First-principles data

Q: What does r2SCAN give for polar orthorhombic (Pca21) ZrO2 with Ge on 6.25% of the cation sites (clamped to the polar phase's (001) plane at +3% biaxial strain, in its own lowest orientation, one quasi-random Zr30Ge2O64 cell) (remark: not checked against measurements)?
A: The excess energy over the monoclinic thin film is 63.4 meV per formula unit.

Q: What does r2SCAN give for Si-substituted Pbca Hf0.5Zr0.5O2 (antipolar orthorhombic), Si/(all cations) = 6.25% (epitaxial constraint: polar phase (001), biaxial strain +2%, orientation of lowest energy for this phase, 1 SQS, Hf15Zr15Si2O64) (remark: not checked against measurements)?
A: The excess energy over the monoclinic thin film is 118.0 meV per formula unit.

Q: What does HSE06 on r2SCAN+rVV10 geometries give for polar orthorhombic (Pca21) ZrO2 with Si on 6.25% of the cation sites (clamped to the polar phase's (001) plane at +3% biaxial strain, in its own lowest orientation, one quasi-random Zr30Si2O64 cell) (remark: not checked against measurements; the best-oriented polar phase is strongly distorted)?
A: The excess energy over the monoclinic thin film is 70.8 meV per formula unit.

Q: What does r2SCAN give for non-polar orthorhombic (Pbcn) HfO2 with Si on 6.25% of the cation sites (clamped to the polar phase's (111) plane at +3% biaxial strain, in its own lowest orientation, one quasi-random Hf30Si2O64 cell) (remark: not checked against measurements)?
A: The excess energy over the monoclinic thin film is 7.1 meV per formula unit.

Q: What does r2SCAN+rVV10 give for polar orthorhombic (Pca21) ZrO2 with Al on 6.25% of the cation sites and compensating vacancies on 1.56% of the O sites (clamped to the polar phase's (001) plane at +3% biaxial strain, in its own lowest orientation, one quasi-random Zr30Al2O63 cell) (remark: not checked against measurements)?
A: The excess energy over the monoclinic thin film is 64.3 meV per formula unit.

Task: estimate the HSE06 on r2SCAN+rVV10 geometries result for Ga-doped antipolar orthorhombic Pbca Hf0.5Zr0.5O2 with 6.25% Ga on the cation sites and 1.56% charge-compensating O vacancies on the O sites (epitaxial constraint: polar phase (111), biaxial strain -2%, orientation of lowest energy for this phase, 1 SQS, Hf15Zr15Ga2O63) (remark: not checked against measurements; the monoclinic phase is strongly distorted).
Answer: excess energy over the monoclinic thin film 25.7 meV per formula unit